| Crystal | Space group | System | Functional | Remark | Result |
|---|---|---|---|---|---|
| HfO8Zr3 | #123 | at 7.5 GPa | PBEsol | - | a 3.542 angstrom; unit-cell edge length c 10.02 angstrom; theoretical density 7.663 g/cm3; mean nearest-neighbor separation 2.167 angstrom; distance from oxygen to the closest atom in its first coordination shell 2.161 angstrom; d_max from O to its first coordination shell 2.173 angstrom |
| ZrGeO4 | P-4m2 | - | r²SCAN | doubtful | harmonic mean of the directional hole effective masses 1.592 m₀ |